Computed values

When N migration by the interstitial mechanism in SnO2 (rutile, charge +3) is calculated with RPA+ on HSE06's orbitals (remark: this method missed its lab check), the migration barrier (along [0 0 1]) is 0.61 eV.
We ran HSE06 on a silicon dopant on an aluminum site in AlGa2N3 [Imm2] and found that its transition level above valence band (+1/0) is 3.73 eV and its transition level below conduction band (+1/0) is 0.04 eV.
When a neutral vanadium vacancy in V2SnO7 [Pa-3] (V-rich) is calculated with r2SCAN, the defect formation energy is 12.07 eV.
When a neutral yttrium vacancy in Y4CS [P2/m] (2m position at fractional coordinates 0.24, 0, 0.77, under yttrium-rich conditions) is calculated with r2SCAN, the unrelaxed formation energy is 2.95 eV and the change of net moment is 2 μB.
We ran r2SCAN with HSE06 band edges on a tin dopant on a dysprosium site in bixbyite Dy2O3 (8a site at (0, 0, 0)) and found that its zero phonon line (hole capture at charge -1) is 3.54 eV, its relaxation energy (hole capture at charge -1) is 1.22 eV, its mean phonon energy (hole capture at charge -1) is 47 meV, its lower bound on the Huang Rhys factor (hole capture at charge -1) is 25.8, its classical barrier to nonradiative capture (hole capture at charge -1) is 1.10 eV and its emission peak if radiative (hole capture at charge -1) is 2.32 eV.
When a complex of a magnesium dopant on a silicon site and a hafnium dopant on a silicon site in alpha-quartz SiO2 is calculated with PBE0 (remark: the host may rearrange around Hf_Si–Mg_Si(0); the host may rearrange around Mg_Si(0)), the binding energy (positive if they attract) (Hf_Si(0) + Mg_Si(0) → Hf_Si–Mg_Si(0)) is 1.99 eV.
We ran HSE06 on Mg on Y's site in Y4Hf3O12 [P-1] (site 2i at 0.11 0.13 0.4) and found that its transition level above valence band (+1/-1) is 1.16 eV and its transition level below conduction band (+1/-1) is 4.96 eV.
When a random solid solution of V3Ge0.5Al0.5 [Pm-3n] is calculated with r2SCAN, the mixing energy is 2.1 meV/atom, the interaction parameter is 0.033 eV per shared site, the net spin moment is 0.00 μB/atom, the density is 6.14 g/cm³ and the volume above Vegard's law is -0.2 %.
When the (101) surface of AlInAg2Se4 [I-4] (outermost layer Ag, subsurface Se, from the bulk band edges) is calculated with r2SCAN+rVV10, the ionization energy is 5.67 eV.
We ran r2SCAN on the (100) surface of LaMgGe [P4/nmm] (ending in half a plane of LaMgGe over LaMgGe) and found that its moment within spheres of topmost atoms (La) is 0.26 μB.
We ran r2SCAN+rVV10 on ordered ReSe1.5S0.5 [P-1] and found that its exfoliation energy is 21.2 meV/Å², its exfoliation energy is 68 meV/atom and its layer ionisation energy is 5.58 eV.
When the (001) surface of Bi2CaO4 [C2/m] (outermost layer O, subsurface Bi) is calculated with r2SCAN, the surface energy is 0.26 J/m2.
When W on Ta's site in Li2TaNbO6 [R3] is calculated with HSE06, the transition level above valence band (+1/0) is 4.10 eV and the transition level below conduction band (+1/0) is 1.05 eV.
When the selenium self-interstitial in Al2Mg2Se5 [P-3m1] (at the allowed chemical potentials that minimize its formation energy) is calculated with r2SCAN+rVV10 with HSE06 band edges, the formation energy with Fermi level in mid gap is 2.18 eV.
We ran r2SCAN+rVV10 on the (111) surface of UP2S7 [Fddd] (outermost layer a half-occupied layer of S, subsurface a half-occupied layer of S and S) and found that its moment within spheres of topmost atoms (U) is 1.89 μB.
When the (100) surface of Nb2CuO6 [Pbcn] (outermost layer a half-occupied layer of Cu, subsurface O, from the bulk band edges) is calculated with HSE06, the electron affinity is 4.27 eV.
We ran r2SCAN with HSE06 band edges on a sulfur vacancy in IrS2 [Pnma] (4c site (0.49, 0.25, 0.72), most favorable growth conditions for this defect) (remark: further charges may be stable) and found that its formation energy with Fermi level at valence band top (charge +2) is 2.10 eV, its formation energy with Fermi level at valence band top (charge 0) is 1.76 eV, its formation energy with Fermi level at valence band top (charge -1) is 2.92 eV and its formation energy with Fermi level at valence band top (charge -2) is 4.14 eV.
We ran r2SCAN+rVV10 with HSE06 band edges on a palladium vacancy in BiPdLa [F-43m] (at the allowed chemical potentials that minimize its formation energy) and found that its formation energy with Fermi level in mid gap is 0.23 eV.
We ran HSE06 on Gd on Zn's site in chalcopyrite ZnSnP2 [I-42d] (remark: 4f levels left out) and found that its transition level above valence band (+1/0) is 1.66 eV and its transition level below conduction band (+1/0) is 0.01 eV.
When a silver vacancy in Al2CuAgSe4 [I-42m] (at the allowed chemical potentials that minimize its formation energy) is calculated with r2SCAN with HSE06 band edges, the formation energy with Fermi level in mid gap is -0.36 eV.
We ran r2SCAN with HSE06 band edges on O vacancy in BaIn2O4 [P21/c] (site 4e at 0.09 0.69 0.45, in the growth that favours it most) and found that its formation energy with Fermi level in mid gap is -1.05 eV.
When the hydrogen interstitial in RuTaAs [F-43m] is calculated with r2SCAN with HSE06 band edges, the transition level above valence band (+1/-1) is 1.22 eV and the transition level below conduction band (+1/-1) is 0.11 eV.
We ran HSE06 on a Schottky pair in RbI (rock-salt) and found that its formation energy (far apart and fully charged) is 1.80 eV.
We ran r2SCAN with HSE06 band edges on a palladium vacancy in Pt2PdMgO6 [Cmmm] and found that its transition level above valence band (0/-1) is 0.31 eV, its transition level below conduction band (0/-1) is 1.86 eV, its transition level above valence band (-1/-2) is 0.74 eV and its transition level below conduction band (-1/-2) is 1.43 eV.